First-principles data

Cl₄Cu₂FK (P1̄, no. 2) by r2SCAN+rVV10 → energy of formation -1.4 eV/atom
AuGaPdSc (F4̄3m, no. 216) by revTPSS → energy of formation -0.7 eV/atom
AuSb₃Ti₂Zn (P3m1, no. 156) by r2SCAN+rVV10 → energy of formation -0.3 eV/atom
CaHfO (P-3m1) by r²SCAN → energy of formation -2.1 eV/atom
LuOsPd (P1) by r²SCAN → energy of formation -0.6 eV/atom
K2Ag4CdF16 (P422) by HSE → energy of formation -1.6 eV/atom
BSiV₆ (Pmc2₁, no. 26) by r²SCAN → energy of formation -0.3 eV/atom
FeGeTe3 (C2/m) by r2SCAN+rVV10 → energy of formation 0.1 eV/atom
InMnO₅Y (Cm, no. 8) by r2SCAN+U → energy of formation -2.5 eV/atom
LiCo5Mn6Si12N24 (P1) by r²SCAN → energy of formation -0.9 eV/atom
N₄Sr₂TiZn₂ (P2₁/c, no. 14) by r²SCAN → energy of formation -0.9 eV/atom
BeFe₄SiV₂ (P4/mmm, no. 123) by GGA-PBEsol → energy of formation -0.5 eV/atom